Computed values

interstitial O in amorphous InGaZnO4 (cooled at 270 K/ps), at a site where it rests at charge 0 as a peroxide ion, with O bonded to Zn at 2.00 Å, In at 2.09 Å, and O bonded to In at 2.12 Å, Zn at 2.27 Å, Zn at 2.32 Å by HSE06 (remark: a learned potential made the glass; not checked against measurements, and a related check on crystals missed; one site in one model; includes a lasting rearrangement of the glass) → transition level above valence band (0/-2) 1.15 eV